Simulation summary

rev-vdW-DF2 predicts that TiMo₃Se₃Te₅ [P3m1] (+3% biaxial strain parallel to (0001)) (remark: doubtful) has an E_strained − E_unstrained of 18.67 meV per atom.